DFT results

PET-OMat-S (machine-learned potential) run on ordered Ga0.5Al0.5As [No. 6], neutral Ga monovacancy (site 3 of 3), 48-atom cell, from the pure elements finished: ΔEf = 3.28 eV
PET-OMAD-S (machine-learned potential) run on WTi3 [No. 63], neutral Ti monovacancy (14-fold site), 32-atom cell, W-rich finished: ΔEf = 1.81 eV